{"compound": "ZrSiO4", "space_group": "I41/amd", "system": "F on O's site next to Y on Zr's site, charge +1, spin 1/2, about C1 symmetry, nucleus: O with 1 Si at 1.66 Å and 2 Zr at 2.23 to 2.28 Å, 2.44 Å from the atom with the most spin", "method": "DD-PBE0 on HSE06 geometries", "remark": "the sign means little, as η is near 1", "¹⁷O quadrupolar coupling constant C_Q [MHz]": 4.04}
{"compound": "monoclinic zirconia", "system": "Al–Si complex (Al(Zr)–Si(Zr)), charge 0, spin 1/2, about C1 symmetry, nucleus: Al with 6 O at 1.87 to 2.02 Å, part of the defect, 4.98 Å from the atom with the most spin", "method": "DFT-HSE06", "remark": "a lower, rearranged state exists; the isotropic part lacks core polarization", "isotropic hyperfine parameter a for ²⁷Al [MHz]": 0.04, "²⁷Al dipolar hyperfine coupling b (A_∥ = a_iso + 2b) [MHz]": 0.31}